DFT results

| Compound | Symmetry | Case | Functional | Remark | Result |
|---|---|---|---|---|---|
| HfZrO4 | Pc | Y on Hf's site, net spin 2 μB at charge +1 and 1 μB at charge 0, in a metastable form at charge 0 | HSE | the same atoms are lower as another defect; from an extrapolated curve; such barriers missed their lab check, and real ones can be far lower | classical activation energy for electron capture at charge +1, from the CC diagram 2.48 eV |
| monoclinic HfO2 | - | O-site As, on the O site with 3 Hf neighbours at a mean 2.08 Å, net spin 0 μB at charge +1 and 1 μB at charge 0 | HISS | it has rearranged away from the named sites; a lower electronic state was found; one charge is never the lowest (negative U); the host also self-traps holes; such barriers missed their lab check, and real ones can be far lower | classical activation energy for hole capture at charge 0, from the CC diagram 2.43 eV; non-radiative hole-capture barrier by Marcus theory, starting from charge state 0 0.71 eV |